Calculations on a neutral C self-interstitial (Cᵢ) in Hf₂CN (space group R3m, #160) (28-atom cell) with optB88-vdW yield a near-Fermi-level density of states (DOS, window half-width ≈ 0.4 eV) of 0.300 states/eV per atom.
With HSE, we obtain for a neutral missing Hf atom (VHf) in MgHf₂Ga₉ (space group P4/mmm, #123) (24-atom cell, from the pure elements) (remark: doubtful: it includes the strain energy of another functional's geometry) a defect formation energy of 1.19 eV.